DFT results

Cl substituting for Cu at the (211) twin boundary in θ-CuAl2, most stable site, one solute atom per 0.74 nm²
functional: DFT (r2SCAN)
distance from the Cl solute to the nearest Al atom: 2.28 Å
Voronoi cell volume of the Cl solute: 17.6 Å^3

a parallel bilayer of WS2 with its upper layer shifted 5/12 of the cell's long diagonal from AbA AbA stacking, at -1% biaxial strain, sites lettered from the bottom, anions in capitals, AbA BcB is at 1/3
functional: r2SCAN+rVV10
remark: not checked against measurements
E − E(AbA BcB): 7.54 meV per unit cell
interlayer gap Δz between the interfacial atomic planes: 3.206 Å
electrostatic potential jump from the vacuum below to the vacuum above: -31.9 mV

wurtzite gallium(III) nitride in P63mc, No. 186, complex formed by a fluorine interstitial and a hydrogen interstitial, +1 charge state, S = 1/2, symmetry close to C1
functional: hybrid DFT (HSE06)
remark: a lower, rearranged state exists
combined contribution of all fluorine atoms to the net spin magnetisation: 0.09 electrons
combined contribution of all gallium atoms to the net spin magnetisation: -0.01 electrons
combined contribution of all hydrogen atoms to the net spin magnetisation: 0.05 electrons
combined contribution of all nitrogen atoms to the net spin magnetisation: 0.87 electrons

amorphous SiO2 with 4.1 OH per nm², reaction CCTBA → Co2(CO)5(C6H10)* + CO (CCTBA = dicobalt hexacarbonyl tert-butylacetylene), 1.45 nm² cell
functional: r2SCAN+rVV10
remark: one patch of a glass that a learned potential made; the saddle may be that of another motion; the slab has a lower form
d_TS(Co–O) of the bond formed in the reaction: 3.46 Å
d_TS(Co–C) of the bond cleaved in the reaction: 3.58 Å
lower bound on the imaginary frequency of the transition state: 31 cm^-1
ΔZPE‡ relative to the separated reactants: -0.05 eV

OH-terminated m-ZrO2(-111) (4.5 bridging OH nm⁻²), O atom (in C9H17N2O3Zr; bonded to O and C; one of 2 alike) of the adsorbed product of the step O-Zr(C5H5)(NMe2)2* + O3 → O-Zr(NMe2)2(C5H5O3)* (earlier: ZrCp(NMe2)3 binds at O-H and loses NMe2 as HNMe2), surface concentration Γ = 0.75 nm⁻²
functional: r2SCAN+rVV10
remark: the product may have lower forms
oxygen–oxygen bond length: 1.43 Å
bond length d(O-C): 1.44 Å
vertical position with respect to the top non-H surface atom prior to adsorption: 4.6 Å

a-InGaZnO4 with a surface OH coverage of 6.9 per nm², reaction O-H* + Hf(NMe2)4 → O-Hf(NMe2)3* + HNMe2 (Hf(NMe2)4 = tetrakis(dimethylamido)hafnium) at a full inhibitor layer of butanethiol (bound by BuSH + OH* → C4H9S* + H2O; 5.2 per nm²), less one molecule per cell,, supercell area of 1.16 nm²
functional: rev-vdW-DF2//r2SCAN+rVV10
remark: not checked against measurements; a surface atom is drawn up, over an unknown barrier; one patch of a glass that a learned potential made; the slab has a lower form
reaction energy to the adsorbed products, relative to the separated reactants: 0.33 eV
reaction energy including product desorption, relative to the separated reactants: 0.04 eV

otherwise H-covered 4H-SiC(0001), reaction SiH2(g) → SiH2* (addition to dangling bonds; the Si atom bridges the two sites) at two neighbouring top atoms (bare Si and bare Si), 0.98 nm² cell
functional: r2SCAN+rVV10
length of the shorter of the two new Si–Si bonds in the product: 2.45 Å
bond length r(Si–Si) in the reaction product (longer of two bonds created): 2.45 Å

gaseous CFClI, name: chlorofluoroiodomethyl radical
functional: CCSD(T)//ωB97X-D3(BJ)
IE_ad: 7.88 eV

pseudomorphic Cu/Pt(110)
functional: rev-vdW-DF2
remark: the same calculation in r2SCAN+rVV10 missed its lab check on wetting; two layers have merged into one denser, buckled layer
energy per atom to add ML 3, referenced to strain-free bulk metal: -0.09 eV

gas-phase reaction HfCl4 + Si(NH2)4 → Hf(NHSi(NH2)3)Cl3 + HCl, second reactant: a molecular model of an amino group; surface modeled: silicon nitride
functional: ωB97X-D3(BJ)
H-Cl bond length in the second product (bond formed by the reaction): 1.28 Å
Mayer bond order between the newly bonded H and Cl atoms in the second product: 0.99

β-Ga2O3 in C2/m, Hg on Ga's site, on the Ga site with 6 O neighbours at a mean 2.00 Å, net spin 2 μB at charge +1 and 1 μB at charge 0
functional: DD-r2SCAN
remark: the host also self-traps holes; such values missed their lab check
full width at half maximum of the emission band at 0 K for hole capture at charge 0: 0.47 eV

aqueous-phase scission of the Si-O linkage by HF in the Si(OSiH3)(CH3)2-OSiH3 cluster representing a low-κ SiCOH dielectric, 3 additional explicit H₂O, etchant at 1 mol L⁻¹, associative reaction path
functional: ωB97M-V/SMD//B3LYP-D4
remark: this method missed its lab check
gas-phase electronic energy term in the Gibbs free energy barrier ΔG‡ at 25 °C: 71.4 kJ mol⁻¹
ΔΔG‡_solv (continuum model, 25 °C): -44.4 kJ mol⁻¹
zero-point component ΔE_ZPE of the Gibbs activation energy at 25 °C: 4.0 kJ mol⁻¹
thermal correction to ΔH‡ at 25 °C (ZPE not included): -3.7 kJ mol⁻¹
entropic barrier −TΔS‡ at 25 °C: 62.2 kJ mol⁻¹